First-principles data

alpha-MnSe [Fm-3m] by r2SCAN+U -> αV/3 (r2SCAN+U, full QHA, 300 K) 18.8 ppm/K, r²SCAN+U fraction of the positive part of CTE(300 K) compensated by modes with γi < 0 0.00 %
(102) Na7SBr2 surface [P4/mmm] by r2SCAN+rVV10 -> surface energy γ 0.15 J/m^2
Ho3AsSeS [P63mc] by r2SCAN+rVV10, for the best-conducting or the mean polarisation (remark: above a zero of ε1 at 2.20 eV that is too damped to count) -> lowest plasmon resonance energy (max-conductivity or avg. polarization) 17.44 eV
La2(SeO3)3 [P-1] by r2SCAN -> G-modulus 23 GPa, elastic modulus (E) 61 GPa
Sc5Si2S3 [Cmmm] by r2SCAN -> V/N 17.9 A^3/atom
Sr6Mg23Cd [Fm-3m], (100) surface by r2SCAN -> surface energy γ 0.65 J/m^2
CuO [P-1] by r2SCAN+U -> E_f -0.78 eV per atom [measured: CuO (tenorite, C2/c): formation enthalpy = -157.3 kJ/mol (298 K)]
Cu2MgSiSe4 [Pmn21] by a fit to the RPA's screening (on r2SCAN's bands) -> inverse range of the dielectric screening 1.22 Å⁻¹
AgIr3O8 [P2] by r2SCAN -> density 10.19 g/cm³, decomposition energy (negative if stable) 91 meV per atom, energy of cohesion 4.57 eV per atom, DOS at the Fermi level 0.54 per eV per atom
Ti3TaN4 [I4/mmm] by r2SCAN -> total magnetic moment per atom 0.00 μ_B/atom
Te2Se4 [P-1] by r2SCAN+rVV10 -> V/N 29.5 A^3/atom
MgRuB4 [Pbam] by HSE06 -> calculated bandgap 0.00 eV
RaPtH3 [I4/mmm] by r2SCAN+rVV10 -> E_f -0.61 eV per atom
MgRh2TiO6 [R3] by r2SCAN+U, quasi-harmonic to first order -> αV/3 (300 K, r2SCAN+U) 5.4 ppm/K, mean linear thermal expansion coefficient from 300 to 1000 K calculated with r2SCAN+U 7.0 ppm/K, mode-averaged Gruneisen parameter ⟨γ⟩ at T = 300 K calculated with r²SCAN+U 1.15, r2SCAN+U thermal pressure coefficient at 300 K 3.35 MPa/K
DyAgSe2 [I41md] by HSE06 -> average effective mass of the heavier carrier (HSE06) 0.41 m_0, HSE06-calculated contrast of electron vs. hole directions 18.3
MgHfO2F2 [Cmmm] by r2SCAN -> bulk elastic modulus 146 GPa
Cs6Ni3As2P4 [Cmcm] by DD-RSH-CAM with spin-orbit coupling -> calculated minimum direct energy gap less the fundamental gap with the dielectric-dependent range-separated hybrid DD-RSH-CAM 0.21 eV
MgNbN2 [I4_1/amd] by r2SCAN, from the optical spectrum -> ħω_p (Drude) 5.27 eV
KGeSb [Pnma] by r2SCAN's bands fitted to HSE06's (with spin-orbit coupling) -> energy gap Eg of the band structure used, at the HSE06+SOC level 1.66 eV
La2Ti5O13 [C2] by HSE06 -> calculated direct band gap 3.44 eV, bandgap calculated with spin–orbit coupling (SOC) 3.44 eV
Re8RuOs [Amm2], wavelength: 633, thickness: 10 by r2SCAN -> yellowness (b*) -2, chroma √(a*² + b*²) 2, flat-surface solar absorptance 35 %, visible light transmittance of a film 10 nm thick 18 %, photon-energy span of the hyperbolic band 0.00 eV, polarization contrast in reflectance at 633 nm 10 points
(411) Sn3As3P surface [I2_13] by r2SCAN (remark: perhaps lowered by a distortion) -> surface energy γ 0.60 J/m^2
SnMo5O8 [P2_1/c] by r2SCAN -> bulk elastic modulus 175 GPa
ScAsO4 [Cmcm] by r2SCAN -> V/N 12.8 A^3/atom